crystal, symmetry, case, functional, remark, result
4H-SiC, P63mc, "interstitial Au, 4H polytype, charge 0, spin 1/2, about C1 symmetry, nucleus: C with 4 Si at 1.88 to 1.91 Å, 2.78 Å from the atom with the most spin", PBEsol on HSE06 geometries, this charge is never the stable one, ¹³C isotropic hyperfine parameter a_iso 14.7 MHz; b(¹³C) (where A∥ = a + 2b) 2.79 MHz; site spin magnetisation (Voronoi-cell integration) 0.036 electrons
C, Fd3̄m, "O at a substitutional site next to O at a substitutional site (OC–OC), charge +1, spin 1/2, about Cs symmetry, nucleus: C with 3 C at 1.47 to 1.49 Å, with the most spin", HSE06, -, ¹³C isotropic hyperfine parameter a_iso 173 MHz; b(¹³C) (where A∥ = a + 2b) 76.6 MHz; site spin magnetisation (Voronoi-cell integration) 0.650 electrons; l = 0 projected spin population in the atom's PAW sphere 0.038 electrons; site-projected net spin of p character (PAW sphere) 0.419 electrons